First-principles data

With r2SCAN, we obtain for ordered Sc₁.₅Al₀.₅N [#194] a ratio of absorption cross-section to particle volume for a small sphere suspended in water at wavelengths of 400 to 700 nm of 23 μm²/μm³ and a ratio of absorption cross-section to particle volume for a small sphere suspended in water at wavelengths of 700 to 1350 nm of 8.6 μm²/μm³. With r2SCAN, we obtain for SrPt₁₂B₆ [#166] a ratio of absorption cross-section to particle volume for a small sphere suspended in water at wavelengths of 400 to 700 nm of 17 μm²/μm³ and a ratio of absorption cross-section to particle volume for a small sphere suspended in water at wavelengths of 700 to 1350 nm of 5.8 μm²/μm³. Calculations on La₃Pd₂Zn₂Ge₄ [#71] with r2SCAN yield a ratio of absorption cross-section to particle volume for a small sphere suspended in water at wavelengths of 400 to 700 nm of 13 μm²/μm³ and a ratio of absorption cross-section to particle volume for a small sphere suspended in water at wavelengths of 700 to 1350 nm of 6.0 μm²/μm³. Calculations on Sc₅ZrN₆ [#12] with r2SCAN yield a ratio of absorption cross-section to particle volume for a small sphere suspended in water at wavelengths of 400 to 700 nm of 3.7 μm²/μm³ and a ratio of absorption cross-section to particle volume for a small sphere suspended in water at wavelengths of 700 to 1350 nm of 25 μm²/μm³.